| Crystal | Symmetry | Method | Remark | Result |
|---|---|---|---|---|
| silver tin telluride Ag2SnTe3 | Imm2 | r2SCAN+rVV10 | - | σ_abs/V for a small spherical nanoparticle in water at λ = 400–700 nm 8.5 μm²/μm³; σ_abs/V for a small spherical nanoparticle in water at λ = 700–1350 nm 5.2 μm²/μm³ |
| La3Zn8Ga3 | C2/m | r²SCAN | - | computed E_gap 0.00 eV |
| intermetallic V5W2Ir | I4/mmm | r²SCAN | - | stiffness matrix element C11 464 GPa; stiffness matrix element C12 151 GPa; stiffness matrix element C13 160 GPa; stiffness matrix element C33 456 GPa; stiffness matrix element C44 91.5 GPa; stiffness matrix element C66 93.2 GPa |
| intermetallic V2FeNi | P4/mmm | r²SCAN | - | site-projected magnetic moment of V 1.45 μB; site-projected magnetic moment of Fe -2.34 μB; site-projected magnetic moment of Ni 0.52 μB |
| thallium lead copper bromide Tl2PbCu2Br6 | C2/m | r2SCAN+rVV10 | - | mean Tl Bader volume 35.0 Å^3; mean Pb Bader volume 25.2 Å^3; mean Cu Bader volume 16.0 Å^3; mean Br Bader volume 36.8 Å^3 |
| rubidium actinium molybdenum oxide RbAcMo2O8 | P4/nnc | r²SCAN | - | volume 17.2 Å^3/atom |
| barium holmium zinc oxide BaHo2ZnO5 | Pnma | HSE06 | 4f levels left out | computed smallest valence-to-conduction band separation at the same k-point 4.68 eV |
| CaSc2Au2 | P4/mbm | r²SCAN | - | ε2^inter(3 eV) 5.5; ε2^inter(5 eV) 5.8 |